Computed values

Q: What does transition-state theory on ωB97M-V//PBE0-D3(BJ) give for the gas-phase reaction RuCp(dmpd) + NH3 → RuCp(NH2) + Hdmpd (dmpd: 2,4-dimethylpentadienyl) (remark: not checked against measurements; the saddle lies below the separated products; the barrier from the reactants' complex may be much higher)?
A: The log10 of the rate per molecule in s⁻¹ under 100 Pa of the co-reactant (200 °C) is -12.9, the log10 of the rate per molecule in s⁻¹ under 100 Pa of the co-reactant (300 °C) is -8.9 and the log10 of the rate per molecule in s⁻¹ under 100 Pa of the co-reactant (400 °C) is -6.7.

Q: What does rev-vdW-DF2 give for the reaction H2* + Cl* → HCl* + H* on Si-terminated ZrSi2(021) (axes c < a < b) (remark: this method missed its lab check)?
A: The activation barrier from the separately adsorbed reactants is 1.34 eV.